Simulation summary

Ge8PbSn3 [P3m1], -0.75% (11-20) biaxial strain; r2SCAN; out-of-plane strain ε⊥ for the (11-20) orientation: 0.368 %
Br6IrLiRb2 [P-3m1], -1.2% (11-20) biaxial strain; r2SCAN; out-of-plane strain ε⊥ for the (11-20) orientation: 0.561 %
WZ indium(III) phosphide, -2.4% (11-20) biaxial strain; r2SCAN; out-of-plane strain ε⊥ for the (11-20) orientation: 1.938 %
wurtzite BeS [P63mc], +1.5% biaxial strain in the (11-20) plane; r2SCAN; out-of-plane strain ε⊥ for the (11-20) orientation: -0.661 %